First-principles data

With r2SCAN, we obtain for L12 ScPd3 (Pm-3m) an electron-phonon coupling constant λ of 0.256 and an electrons' mean free path at 300 K of 15.23 nm.
With PBEsol, we obtain for fcc barium an electron-phonon coupling constant λ of 0.393 and an electrons' mean free path at 300 K of 4.804 nm.
With PBEsol, we obtain for yttrium monosulfide (Fm-3m) (at the lattice parameters of YSe) (remark: doubtful) an electron-phonon coupling constant λ of 2.112 and an electrons' mean free path at 300 K of 1.649 nm.
Calculations on TaW2Mo (F-43m) with PBEsol (remark: doubtful) yield an electron-phonon coupling constant λ of 0.209.
Calculations on fcc lithium with PBEsol yield an electron-phonon coupling constant λ of 0.381 and an electrons' mean free path at 300 K of 10.53 nm. When Li (phase not stated) is measured, the electron–phonon coupling constant is 0.41 (empirical, from tunnelling, Tc and specific heat).
With PBEsol, we obtain for fluorite-type PtGa2 (remark: doubtful) an electron-phonon coupling constant λ of 0.659.
With r2SCAN, we obtain for rock-salt HfC (Fm-3m) an electron-phonon coupling constant λ of 0.189 and an electrons' mean free path at 300 K of 24.82 nm.
With PBEsol, we obtain for NaCl-type scandium antimonide (remark: doubtful) an electron-phonon coupling constant λ of 0.116.
With PBEsol, we obtain for rock-salt zirconium nitride (remark: doubtful) an electron-phonon coupling constant λ of 0.691. When it is measured, the electron–phonon coupling constant is 0.67.
Calculations on body-centered cubic molybdenum (external pressure of 15 GPa) with PBEsol (remark: doubtful) yield an electron-phonon coupling constant λ of 0.412. Experiment gives Mo (bcc, Im-3m) at ambient pressure an electron–phonon coupling constant of 0.41.
Calculations on MgCu2-type lanthanum dialuminide with PBEsol yield an electron-phonon coupling constant λ of 0.639 and an electrons' mean free path at 300 K of 4.071 nm.
Calculations on rock-salt ScP (Fm-3m) (at 4 GPa) with PBEsol yield an electron-phonon coupling constant λ of 0.115 and an electrons' mean free path at 300 K of 32.81 nm.